Simulation summary

[optB88-vdW//rev-vdW-DF2] SiI3CH3 adsorbed on the (131) surface of C54-phase TiSi2 with mixed Si/Ti termination (lattice parameters a < b < c) (remark: the same calculation in rev-vdW-DF2 missed its lab check on binding energies; an adsorbate has partly split; some starts fell apart, so it may be short-lived): harmonic Gibbs free energy of adsorption at 10 Pa and 200 °C = -1.44 eV, harmonic Gibbs free energy of adsorption at 10 Pa and 300 °C = -1.18 eV, harmonic Gibbs free energy of adsorption at 10 Pa and 400 °C = -0.93 eV
[DD-PBE0 on HSE06 geometries] Ga1 N1, complex formed by a Be atom occupying a Ga lattice site and a Be atom occupying a Ga lattice site, charge -1, spin 1/2, about Cs symmetry, nucleus: N with 1 Be at 1.83 Å and 3 Ga at 1.93 Å, 2.76 Å from the atom with the most spin: isotropic part of the nitrogen-14 hyperfine tensor = 12.4 MHz, ¹⁴N dipolar HFCC A_dip (A∥ = A_iso + 2A_dip) = 3.39 MHz, CQ(¹⁴N) = -0.68 MHz, local spin population from Voronoi analysis = 0.063 electrons
[LAK on r2SCAN geometries] amorphous In-Ga-Zn oxide (In:Ga:Zn = 1:1:4), Ga atom (neighbours O at 1.83, 1.85 and 1.88 Å; H at 1.63 Å; nearest metal Zn at 2.96 Å; 1.63 Å from the defect) at an O vacancy holding two H (charge +2; as one H on metal and a hydroxyl; the missing O was bonded to 1 In, 1 Ga and 2 Zn; nearest metals Ga at 1.9 Å, Zn at 2.0 Å, In at 2.6 Å, Ga at 3.3 Å and Zn at 3.5 Å) (remark: such values missed their lab check; a learned potential made the glass; the structure isn't a minimum in HSE06; the sign means little, as η is near 1): ⁷¹Ga quadrupole coupling constant (C_Q) = 7.7 MHz, quadrupolar asymmetry parameter ηQ = 0.90
[vdW-DF2] enol tautomer of hexafluoroacetylacetone adsorbed on a bare titanium (0001) surface, coverage 0.84 per nm², reacted: split into C5HO2F4 (on Ti), 2 × F (on Ti) and H (on Ti), 1 O-H and 2 C-F bonds opened (remark: the same calculation in r2SCAN+rVV10 missed its lab check; other products may be lower): ΔE_ads, reactive, from the gas phase (exothermic < 0) = -11.46 eV
[rev-vdW-DF2] Al(iPr-amd)(C2H5)2 adsorbed on Al/Cu-terminated θ-CuAl2(101), iPr-amd: N,N'-diisopropylacetamidinate: adsorption zero-point energy difference, adsorbed minus free state = 0.03 eV, total net Bader charge summed over the adsorbate atoms = -0.41 e, Δφ on adsorption at 1.88 nm² per adsorbate = -0.80 eV, highest harmonic wavenumber of the adsorbate = 3096 cm-1
[HSE06 + one-dimensional multiphonon theory] m-HfO2, complex formed by a W atom occupying a Hf lattice site and an O monovacancy, O site with Hf coordination number 3 and average bond distance 2.08 Å, supercell moment 3 μB for charge -1, 2 μB for charge -2 (remark: the spin is unsure; the carrier changes its orbital on the way; from an extrapolated curve; other routes probably dominate; such values missed their lab check badly, and real capture can be far faster): direct non-radiative multiphonon capture cross-section for electrons at 300 K, defect initially in charge state -1 = 1.7e-18 cm², direct non-radiative multiphonon capture cross-section for electrons at 150 K, defect initially in charge state -1 = 4.8e-19 cm², direct non-radiative multiphonon capture cross-section for electrons at 450 K, defect initially in charge state -1 = 2.7e-18 cm², electron capture coefficient Cn at 300 K by direct multiphonon capture, initial charge state -1 = 1.6e-11 cm³/s, activation energy of the electron capture cross-section near 300 K, charge state -1 = 0.04 eV
[rev-vdW-DF2] bare Cu(100) substrate, ordered monolayer of the thiol C11H25NS (R-SH → RS* + ½ H2, R = 11-aminoundecyl), packing density 3.94 molecules/nm², 1 per supercell (remark: this kind of calculation missed its lab check; without the metal adatoms that real thiolates bind; such tilts were far too large): tilt angle of the tails relative to the surface normal = 48 deg
[HSE06] ordered Hf0.5Zr0.5O2 (Pc, no. 7), complex formed by a Sc atom occupying a Hf lattice site and a Sr atom occupying a Hf lattice site, atomically ordered alloy, global-minimum geometry for each charge state q (remark: the pair may not be bound; not checked against measurements): change in defect formation energy at -1.5% volumetric strain under hydrostatic deformation, charge state -3, Fermi level at the VBM = 342 meV, change in defect formation energy at +1.5% volumetric strain under hydrostatic deformation, charge state -3, Fermi level at the VBM = -323 meV, change in defect formation energy at -2% biaxial strain in the (001) plane for charge state -3, with the Fermi level at the VBM = 498 meV, change in defect formation energy at +2% biaxial strain in the (001) plane for charge state -3, with the Fermi level at the VBM = -497 meV, strain-induced shift in formation energy for charge state q = -3 with EF at the valence band maximum, uniaxial stress along [100], ε = -1% = 7 meV, strain-induced shift in formation energy for charge state q = -3 with EF at the valence band maximum, uniaxial stress along [100], ε = +1% = -13 meV
[r2SCAN+rVV10//rev-vdW-DF2] reaction MoHCp(CO)3* → MoCp(CO)3* + H* on Mo(110) precovered with 9.1 NH per nm², slab area 1.75 × 10⁻¹⁴ cm² per cell (remark: the same calculation in rev-vdW-DF2 missed its lab check on clean surfaces' barriers; an adsorbed state may be short-lived; it may split as it lands; the layer has a lower arrangement that the search missed; no saddle was found on the path): energy of the highest point on the proposed path relative to the adsorbed reactant = 0.22 eV
[HSE06] wurtzite AlN (P63mc), Ca on Al's site next to interstitial H, charge +1, spin 1/2, about C1 symmetry, nucleus: Al with 4 N at 1.85 to 1.94 Å, 1.94 Å from the atom with the most spin (remark: the isotropic part lacks core polarization): ²⁷Al isotropic hyperfine coupling constant = -22.1 MHz, axial part b of the aluminum-27 hyperfine interaction (A∥ = A_iso + 2b) = 1.08 MHz
[r2SCAN+rVV10 on rev-vdW-DF2 geometries] bare Pd(111), ordered monolayer of the carboxylic acid C19H38O2 (R-COOH → RCOO* + ½ H2, R = octadecyl) (remark: not checked against measurements; r2SCAN+rVV10's magnetism here may be an artefact; a small difference, which magnifies errors): grafting energy per additional molecule between grafting densities of 3.81 and 4.36 nm⁻² (negative = favourable) = -2.3 eV, grafting energy per additional molecule between grafting densities of 4.36 and 5.09 nm⁻² (negative = favourable) = -0.6 eV
[PBEsol] polar orthorhombic (Pca21) HfO2 with La on 12.5% of the cation sites and compensating vacancies on 3.12% of the O sites, in-plane lattice fixed to the polar phase's (111) plane at +2% biaxial strain, most stable orientation of this phase, one Hf28La4O62 special quasirandom structure (remark: not checked against measurements; the best-oriented polar phase is strongly distorted): pseudocubic short-axis length = 5.169 Å, intermediate pseudocubic lattice constant = 5.171 Å, maximum pseudocubic lattice parameter = 5.266 Å
[r2SCAN] Os1 Si1 (Pm-3m, no. 221), free-standing (110) slab, 0.62 nm thick,, thickness of 3 atomic planes (remark: not checked against measurements): energy per atom relative to the bulk crystal at 0 K = 0.494 eV per atom, effective surface energy γ_eff at 0 K (excess energy per nominal area) = 1.94 J m⁻²
[LAK ΔSCF on r2SCAN geometries] amorphous ternary oxide containing gallium and zinc in a mole ratio of 1 to 1, Ga atom (with a share of the trapped electrons; neighbours O at 1.89, 1.93 and 1.98 Å; nearest metal Ga at 2.54 Å; 1.55 Å from the defect) at an O vacancy (charge 0; the missing O was bonded to 2 Ga and 1 Zn; nearest metals Ga at 1.5 Å, Ga at 1.7 Å, Zn at 2.5 Å, Ga at 3.5 Å and Ga at 3.8 Å) (remark: not checked against measurements; a learned potential made the glass): XPS chemical shift ΔEb of the Ga 2p level relative to its mean in the defect-free film = 0.07 eV
[HSE06 ΔSCF] Al2SiO5/GaN(0001) interface, Ga atom (bonded to 3 N at 1.90 to 1.94 Å and 1 S at 2.25 Å; bonded to the added S; 1.6 Å into the GaN from the interface at the N face (000-1) of GaN) at an N dangling bond (backed by three Ga) with S in place of the N (charge 0; 0.6 Å into the GaN from the interface at the N face (000-1) of GaN) in a stack (remark: atoms' shifts narrowly missed their lab check; one small model of the interface): Ga 2p BE shift vs. the same atom without the defect = 0.02 eV
[r2SCAN-D4/SMD//B3LYP-D4 with 12 explicit outer waters] conversion of aqueous [Bi(C2H3O2)(H2O)6]²⁺ to [Bi(C2H3O2)2(H2O)5]⁺ by uptake of C2H3O2⁻ and loss of H2O, ligand, in any protonation state: acetate (remark: the same calculation in ωB97M-V/SMD missed its lab check; the method's mean absolute error on like measurements is 2.9 log units; a structure keeps a stray imaginary mode): decadic logarithm of the complexation constant at 25 °C = 4.3
[LAK on r2SCAN geometries] amorphous In-Ga oxide (In:Ga = 1:5), Ga atom (bonded to 5 O; 3.88 Å from the defect) (the lower in coupling of 2 such) at an O vacancy (charge 0; the missing O was bonded to 3 Ga; nearest metals Ga at 1.4 Å, Ga at 1.6 Å, Ga at 2.8 Å, Ga at 3.2 Å and Ga at 3.4 Å) (remark: such values missed their lab check; a learned potential made the glass): ⁷¹Ga quadrupole coupling constant (C_Q) = 6.8 MHz
[HSE06 on r2SCAN+rVV10 geometries] Nd-substituted SrZrO3 perovskite (2 Nd replacing Sr, 1 Sr vacancy, 8-f.u. cell), configuration: lowest-energy found, stress: none, space group: Pm (remark: not checked against measurements; 4f levels left out): computed energy band gap = 5.4 eV
[r2SCAN] amorphous 5:1:6 indium-gallium-zinc oxide, Zn atom (bonded to 4 O; 2.86 Å from the defect) at an O vacancy holding one H (charge +1; as H on metal; the missing O was bonded to 2 In and 2 Zn; nearest metals In at 1.8 Å, In at 2.1 Å, Zn at 2.4 Å, Zn at 2.7 Å and Zn at 2.9 Å) (remark: not checked against measurements; a learned potential made the glass; includes a lasting rearrangement of the glass; without the cell's charged background, about 0.2 eV higher per unit of positive charge; with the core hole its sign may differ): initial-state chemical shift of the Zn 1s binding energy from its mean in the defect-free film = -0.12 eV, initial-state chemical shift of the Zn 1s XPS binding energy from the same atom's defect-free value = -0.09 eV
[r2SCAN molecular dynamics] silicon (100) (clean p(2×2) buckled-dimer starting surface, added fluorine coverage 13.5 nm⁻²), one impact of a neutral 25 eV He atom, θ = 0° from the surface normal, impact parameter b = 0.72 Å (F, height 1.0 Å) and 1.81 Å (Si, depth 0.2 Å), T_slab = 0 K, depth = 0 at the topmost host atom, negative above (remark: one trajectory, not a mean): net potential-energy increase ΔEp after 77.1 fs = 11.56 eV, net potential-energy increase ΔEp after 118.8 fs = 11.22 eV, net potential-energy increase ΔEp after 242.7 fs = 7.17 eV
[HSE06 on r2SCAN geometries] amorphous 3:2:1 indium-gallium-zinc oxide, O atom (bonded to 2 In and 2 Ga; to 1 In and 2 Ga without the defect; 3.98 Å from the defect) at an O vacancy (charge +2; the missing O was bonded to 1 In and 2 Ga; nearest metals In at 1.9 Å, Ga at 2.2 Å, Ga at 2.7 Å, Ga at 3.4 Å and Ga at 3.5 Å) (remark: such values missed their lab check; a learned potential made the glass; includes a lasting rearrangement of the glass; the sign means little, as η is near 1): C_Q (e²qQ/h) of ¹⁷O = -3.24 MHz
[HSE06] La-on-Si substitutional defect near the amorphous La2O3/amorphous SiO2 heterointerface, site in the amorphous SiO2 film, 0.6 Å off interface 1, CN = 4 (O) (remark: one site in one model; shallow levels aren't counted): stable charge state q for any EF in the a-La2O3 gap = -1 e
[r2SCAN+rVV10] ZrO2 (polar orthorhombic, No. 29) doped with Y and Mo on 6.25% and 3.12% of the cation sites respectively, stress-free, Zr29Y2MoO64 SQS supercell, one configuration: average volume per cation = 34.15 Å3, mean anion polar displacement (fluorite reference) = 0.282 Å
[r2SCAN] polar orthorhombic (Pca21) Hf0.5Zr0.5O2 with Zn on 3.12% of the cation sites and compensating vacancies on 1.56% of the O sites, (001) film with εxx = εyy = 0% in the film plane, one Zr16Hf15ZnO63 SQS supercell, homogeneous reversal, former spacer layers carrying the polarization afterwards and former polar layers acting as spacers (remark: not checked against measurements): E_reversed − E_initial (dopants fixed in place) = 16.6 meV per formula unit, c-axis spontaneous polarization, half the polarization change on switching = 48.3 μC/cm²